ωB97M-V//r2SCAN+rVV10 predicts that EtCOOH adsorbed on amorphous SiO2 with 4.1 OH per nm² (coverage 0.69 per nm², intact) (remark: the same calculation in r2SCAN+rVV10 missed its lab check; one small patch, and a learned potential made the glass; the surface is metastable, as it has a lower form) has an Ead (negative values indicate attraction to the surface) of -1.19 eV.
ωB97M-V/SMD//B3LYP-D4 with 12 explicit outer waters gives the conversion of aqueous [Cu(H2O)6]²⁺ to [Cu(C2H4NO2)(H2O)3]⁺ with uptake of one C2H4NO2⁻ and loss of 3 H2O (ligand, in any protonation state: acetohydroxamate) (remark: this method missed its lab check; the method's mean absolute error on like measurements is 1.8 log units) a decadic logarithm of the complexation constant at 25 °C of 10.3 and a standard reaction Gibbs energy at 25 °C of -58.8 kJ/mol.
rev-vdW-DF2 predicts that Al replacing one Si atom at a depth of 0.6 Å in Ni-terminated δ-Ni2Si(100) (indices refer to a cell with b < a < c) (remark: this method missed its lab check on pure metals) has an E_segr from a like site at 3.5 Å depth to this site (negative if exothermic) of 0.21 eV.
r2SCAN + Boltzmann transport with electron-phonon scattering gives AlB2-type TaB2 (remark: this method missed its lab check on Hall coefficients for a constant mean free path) a weak-field ordinary Hall coefficient at 295 K with the magnetic field along the a axis of -1.03 ×10⁻¹⁰ m³/C, a normal Hall coefficient at 295 K in a weak magnetic field parallel to c (negative for n-type conduction) of -1.04 ×10⁻¹⁰ m³/C, an ordinary Hall effect (OHE) coefficient averaged over orientations at 295 K (weak field, negative for electrons) of -1.03 ×10⁻¹⁰ m³/C and a phonon-limited Hall mobility at 295 K from direction-averaged transport coefficients of 9.0 cm² V⁻¹ s⁻¹.
r2SCAN predicts that S substituting for O in alpha-quartz GeO2 [P3121, trigonal] (remark: this charge state isn't settled) has a S–O nearest-neighbour bond length for charge +4 of 1.64 Å, a sulfur displacement from the lattice site in the +4 charge state of 2.25 Å, a S–O nearest-neighbour bond length for charge +3 of 1.55 Å, a sulfur displacement from the lattice site in the +3 charge state of 1.37 Å, a S–Ge nearest-neighbour bond length for charge +1 of 2.26 Å and a sulfur displacement from the lattice site in the +1 charge state of 0.61 Å.
PBEsol gives an Al self-interstitial in IrAl [Pm-3m, cubic] (remark: not checked against measurements; pairs of vacancies form at almost no cost in this crystal) an effective E_f of the defect in stoichiometric material at 300 °C of 8.61 eV.
r2SCAN+rVV10 gives the reaction N(g) → N(surface) on initially bare Cu(110), after adsorbing 2.8 N per nm² (0.72 nm² cell) (remark: this method missed its lab check) an average ΔE of reaction over the coverage range from zero to the present coverage of -4.19 eV.
ωB97M-V//ωB97X-D3(BJ) gives dissociative ionization of gaseous BFBr2 into BBr2 + F⁺ + 2 e⁻ by electron impact (remark: not checked against measurements) a thermochemical threshold at 0 K of 24.54 eV.